Calculated properties

TaSe$_{2}$ [No. 187] by BEEF-vdW => density of states within about 0.4 eV of the Fermi level 0.666 states/eV per atom
Ca3PdGa3Ge2 [P31m], Al substituting for Ge, 1 in 6 by r²SCAN+SOC => density of states within about 0.4 eV of the Fermi level 0.359 states/eV per atom
V$_{10}$Ge$_{7}$ [No. 162] by vdW-DF3-opt2 => density of states within about 0.4 eV of the Fermi level 0.809 states/eV per atom
D019 PuGa$_{3}$, substitutional Al on the Ga site, sublattice concentration 1/18 by HSE (remark: not the ground state) => density of states within about 0.4 eV of the Fermi level 0.296 states/eV per atom, spin polarisation near the Fermi level 1.45 %, net spin moment of the cell 30.03 μB, largest spin moment on one atom 4.753 μB
Ta$_{2}$MoN$_{3}$ [No. 26] by HSE => density of states within about 0.4 eV of the Fermi level 0.334 states/eV per atom
Co2Pt3Ni4 [C2/m] by rMS-RPBEl => density of states within about 0.4 eV of the Fermi level 0.939 states/eV per atom, spin polarisation near the Fermi level -57.33 %, largest spin moment on one atom 2.020 μB
B2 TiCo [Pm-3m], Pt substituting for Ti, 1 in 16 by r²SCAN => density of states within about 0.4 eV of the Fermi level 0.585 states/eV per atom, spin polarisation near the Fermi level 43.69 %, net spin moment of the cell 11.55 μB, largest spin moment on one atom 1.381 μB
Ti$_{3}$Hf$_{2}$C$_{2}$N$_{3}$ [No. 166], neutral interstitial H atom, calculated in a cell of 40 atoms by HSE => density of states within about 0.4 eV of the Fermi level 0.252 states/eV per atom